Calculated properties

Compound	Symmetry	measured	Method	Remark	Formation energy per atom [eV per atom]
Ga2HgPo4	I-42m, No. 121	-	PBEsol	-	-0.10
FeBaO6I	P312, No. 149	-	HSE06	not the ground state	-1.43
Rh2O3(II)-type Al2O3	-	Al2O3 (corundum (α), R-3c): formation enthalpy -3.4612 eV/atom (298 K)	SevenNet-0 (machine-learned potential)	-	-2.96
MoWC	Pca21, No. 29	-	BLYP	doubtful: it includes the strain energy of another functional's geometry	-0.10
CsKMnCl4Br2	I-4m2	-	TM	doubtful: it includes the strain energy of another functional's geometry	-1.55
NbZr5BC4	C2/m, No. 12	-	r²SCAN	-	-0.87
Cu7Pt3	C2/m, No. 12	-	r²SCAN	-	-0.16
Mg8N4H3F	R-3m, No. 166	-	HSE06	-	-0.87
Zn4Pt4Sr3	I-43m, No. 217	-	PBEsol	-	-0.58
Pt5Sn2	P4/mmm	-	rev-vdW-DF2	doubtful: it includes the strain energy of another functional's geometry	-0.17
Ni3Co2Si10	Immm, No. 71	-	revTPSS	doubtful: it includes the strain energy of another functional's geometry	-0.52
Co5Pt2Ni	R3m	-	AM05	doubtful: it includes the strain energy of another functional's geometry	0.09
Sn2SrBa3Te6	P1, No. 1	-	PBEsol	-	-1.23
GaIn2TeSe2	Cm, No. 8	-	r2SCAN+D3(BJ)	-	-0.57
Ni4Fe2AlMgC2	I4/mmm, No. 139	-	LDA	doubtful: it includes the strain energy of another functional's geometry	-0.15
MoZr2HfC4	R3m, No. 160	-	MACE-MPA-0 (machine-learned potential)	-	-0.67